We ran rVV10 on TaNb3Fe8 (R3m) (spins ferromagnetic) and found that its net magnetization is 0.77 μB/atom.
When CoIr$_2$Ta (Ama2) is calculated with SevenNet-0 (machine-learned potential), the formation energy from the elements is -0.51 eV/atom.
When Mo$_4$Ta$_3$ (I4mm) is calculated with DFT (PBEsol), the density of states within about 0.2 eV of the Fermi energy is 0.537 states/eV per atom and the energy relative to the I4/mmm phase is 46.57 meV atom⁻¹.
When LiMnN (Pmn21) (on the lattice of LiFeN) is calculated with DFT (PBEsol), the mean distance to the closest neighbouring atom is 1.860 Å and the average distance from the Mn site to its 3 nearest neighbors is 1.835 Å.
When GaLa$_2$Te (R-3m) is calculated with N12, the atomic volume is 31.4 Å3/atom.
We ran DFT (PBEsol) on InAu$_5$F$_8$ (C2/m) (remark: doubtful: it relaxed to a cell whose proportions differ from the given one's by over 8%) and found that its formation energy from the elements is -0.94 eV/atom.
We ran PET-MAD-S 1.6 (machine-learned potential) on GaCu$_4$Y$_5$ (P4/mmm) (+2.4% uniaxial deformation along [001]) and found that its elastic strain energy is 3.020 meV atom⁻¹ and its longitudinal stress in uniaxial tension (+) or compression (−) is 1.894 GPa.
Experimentally, V2C (P-3m1) has a density of 5.75 g/cm³ (Mo2C type, x-ray) and a = 2.906, c = 4.597 Å (Mo2C type, pseudohexagonal). We ran r2SCAN meta-GGA on V2C (P-3m1) and found that its D$_{calc}$ is 5.848 g/cm^3, its mean distance to the closest neighbouring atom is 2.021 Å, its a is 2.880 Å, its cell parameter along the c axis is 4.502 Å and its average distance from the V site to its 3 nearest neighbors is 2.021 Å.
When C$_7$H$_{10}$N$_2$O$_2$ (P-1) (2 GPa) is calculated with HSE06+D3(BJ), the computed minimum vertical band gap is 5.735 eV.
We ran DFT (PBEsol) on Al$_7$Ni (I4/mmm) and found that its lowest q = 0 optical phonon frequency ν$_{opt}$ (minus sign if imaginary) is 78.14 cm⁻¹.
We ran r2SCAN+rVV10 on SbGaSeTe2 (R3m) and found that its atomic volume is 28.3 Å3/atom.
We ran HSE06 hybrid DFT on dimanganese trisulfide (Mn$_2$S$_3$) (R-3c) (6 GPa) and found that its highest spin moment of any atom is 3.282 Bohr magnetons.
When Al$_4$CuNi$_4$Ir (Cm) (under biaxial strain of +1.5% in the (100) plane) is calculated with DFT (PBEsol), the atomic volume is 12.2 Å3/atom.
We ran DFT (PBEsol) on Al$_3$Y$_2$ (Cmcm) and found that its θ$_D$ from elastic constants is 428.6 K.
We ran PBEsol+SOC on neptunium(III) fluoride (NpF$_3$) (P6$_3$/mmc) and found that its highest spin moment of any atom is 3.659 Bohr magnetons and its maximum magnitude of the site-projected orbital moment is 4.123 Bohr magnetons.
We ran HSE06 hybrid DFT on AgSrTeBr (P4/nmm) and found that its atomic volume is 28.8 Å3/atom.